Formula & Symmetry & Method & Maximum spin moment within an atomic sphere [Bohr magnetons] \\
\hline
Zr2Fe2In & Cmmm & r2SCAN meta-GGA & 2.26 \\
CoCd$_2$Br$_6$ & P$\bar{3}$1m & r2SCAN+U+rVV10 & 2.68 \\
Ti2AuGa & P4/mmm & r2SCAN meta-GGA & 0.73 \\
CoNiB2 & Amm2 & r2SCAN meta-GGA & 0.65 \\
IrRh$_2$Fe & I$\bar{4}$m2 & r2SCAN meta-GGA & 3.26 \\
KMo$_2$P$_4$O$_{14}$ & P$\bar{1}$ & r2SCAN+U & 1.77 \\
GaZnMn & Cmcm & r2SCAN meta-GGA & 3.47 \\
CuAg$_2$F$_4$ & I4/mmm & r2SCAN+U & 0.79 \\